When an extra Ru atom in hydrogenated amorphous carbon (a-C:H) with 36% H (charge +1, Fermi level at mid-gap, mean over cells' lowest sites) is calculated with DD-PBE0 on r2SCAN geometries (remark: not checked against measurements; the glass is a bond-switching model), the incorporation energy relative to an isolated Ru atom is -2.23 eV.

When SOCl2 adsorbed on bare Mo(110) (coverage 0.89 per nm², reacted: split into S (on Mo), O (on Mo) and 2 × Cl (on Mo), 1 S-O and 2 S-Cl bonds opened) is calculated with rev-vdW-DF2, the shortest bond from adsorbate S to surface Mo is 2.40 Å.

When an isolated neutral F–Ir atom pair (lowest electronic state found, classical scattering by the repulsive part of the potential, by centre-of-mass energy) is calculated with scalar-relativistic LDA (remark: not checked against measurements), the momentum-transfer cross section at 100 eV is 2.96 Å², the momentum-transfer cross section at 300 eV is 1.86 Å², the momentum-transfer cross section at 1000 eV is 0.998 Å² and the momentum-transfer cross section at 3000 eV is 0.495 Å².

We ran PBE0-D3(BJ)//ωB97X-D3(BJ) on the gas-phase dissociative ionization e⁻ + TaCl5 → TaCl4 + Cl⁺ + 2 e⁻ (remark: not checked against measurements) and found that its thermodynamic threshold (T = 0 K) is 16.61 eV.

We ran r2SCAN+rVV10 on a surface Ru atom (bonded to 9 Ru, and to N of the adsorbate; 1.2 Å below the adsorbate-free surface's top heavy atom) beside the adsorbed product of the step NH3 → NH2* + H* (NH3 dissociates at a bond to H) on Ru(0001), with a quarter layer of O in hcp hollows (2×2) (coverage 0.99 per nm²) (remark: the product may have lower forms) and found that its min. Ru-Ru bond distance is 2.57 Å, its maximum bond distance r_max(Ru–Ru) is 2.74 Å and its d(Ru–N_ads) is 2.07 Å.

We ran transition-state theory on ωB97M-V//r2SCAN+rVV10 on the reaction HfCl4 → HfCl3* + Cl* at a full inhibitor layer of butylamine (bound by BuNH2 + OH* → C4H10N* + H2O; 4.2 per nm²), less one molecule per cell, on amorphous HfO₂ with 6.7 OH/nm² (1.19 nm² cell, gas at 10 Pa) (remark: not checked against measurements; an unconfirmed saddle; one patch of a glass that a learned potential made; the product can fall back, so it assumes a further step that takes 1 s; with estimated vibrations) and found that its lg(r_net / s⁻¹) per site, competing pathways excluded, T = 150 °C is -4.2, its lg(r_net / s⁻¹) per site, competing pathways excluded, T = 250 °C is -3.4 and its lg(r_net / s⁻¹) per site, competing pathways excluded, T = 350 °C is -2.9.

When Si on Hf's site paired with one Hf vacancy in HfSi (space group Pnma) is calculated with PBEsol + transition-state theory with r2SCAN vibrations (remark: the same calculation in r2SCAN missed its lab check on diffusion in compounds; a lower path may exist), the log10(D_defect,b / cm² s⁻¹) at 300 °C is -26.8.

We ran scalar-relativistic PBE0 on an isolated neutral Al–Fe atom pair (lowest electronic state found, relative to the separate atoms) (remark: not checked against measurements) and found that its E_int at R = 0.15 Å is 11425.6 eV, its E_int at R = 0.2 Å is 6527.0 eV, its E_int at R = 0.25 Å is 4155.3 eV, its E_int at R = 0.3 Å is 2760.6 eV, its E_int at R = 0.35 Å is 1858.5 eV and its E_int at R = 0.4 Å is 1291.2 eV.

We ran rev-vdW-DF2 on r2SCAN+rVV10 geometries on freestanding single-vacancy graphene (one C removed) with one Si atom on it (remark: r2SCAN+rVV10 missed the one such barrier measured; only between two bound sites, not for getting free; partly strain, at r2SCAN+rVV10's lattice constant) and found that its barrier height for translocation through the sheet starting from where it lands is 0.98 eV.

We ran HSE06 on r2SCAN geometries on Al interstitial in hydrogenated amorphous silicon carbonitride (a-SiCN:H, 39 at.% H) (mean over cells' lowest sites) (remark: not checked against measurements; the glass is a bond-switching model) and found that its (+1/+3) defect level above the top of the valence band is 0.29 eV.

We ran r²SCAN on pristine Al-terminated (100) surface of CsCl-type IrAl (primitive surface cell) (remark: not checked against measurements) and found that its electron interband reflection coefficient is 0.00.

We ran r²SCAN on Pt₅SiSb (space group P4/mmm) and found that its length of lattice vector a is 3.960 Å and its c lattice constant is 7.203 Å.